Computed values

At the r2SCAN meta-GGA level, MgO (Fm-3m, No. 225) (in tension along [110], other stresses relaxed) (remark: past the first instability in r2SCAN) shows a shortest Mg-O distance (among the unstrained crystal's neighbours, at the highest stress) of 1.95 Å and a longest Mg-O distance (among the unstrained crystal's neighbours, at the highest stress) of 2.43 Å.